First-principles data

r²SCAN+rVV10 run on Heusler Co₂FeGe (remark: doubtful) finished: spin polarisation near the Fermi level = 18.37 %
r2SCAN meta-GGA run on Heusler AlCo₂Ta (remark: doubtful) finished: spin polarisation near the Fermi level = 98.21 %
DFT (PBEsol) run on MnSe₈Ti₄ in R3̄m, #166, lead atom occupying a titanium lattice site (Pb_Ti) (site 2 of 2), 1/16 substitution (remark: doubtful) finished: spin polarisation near the Fermi level = -1.07 %, net spin moment of the cell = 16.85 μB
DFT-LDA run on Pd₂TiZn₃(110) surface in P4mm, #99, 4.5 Å thick layer (remark: doubtful) finished: spin polarisation near the Fermi level = 8.57 %
r2SCAN meta-GGA run on NiPt₁₄V in P4/mmm, #123 finished: spin polarisation near the Fermi level = -0.98 %, largest spin moment on one atom = 1.126 μB
r2SCAN meta-GGA run on Ti2ZrMoSe8 in C2/m (remark: doubtful: differences from other cells or methods may come from unequal k-meshes, smearings or other settings) finished: spin polarisation near the Fermi level = 49.83 %
DFT (PBEsol) run on AlFeGa₄ in I4/mcm, #140, indium atom occupying an aluminum lattice site (In_Al), 1/4 substitution (remark: doubtful) finished: spin polarisation near the Fermi level = -3.61 %, net spin moment of the cell = 0.369 μB, largest spin moment on one atom = 0.152 μB
r2SCAN meta-GGA run on CaGe₃V(112̄0) surface in P6₃/mmc, #194, 9.2 Å thick layer finished: spin polarisation near the Fermi level = 7.26 %, largest spin moment on one atom = 1.945 μB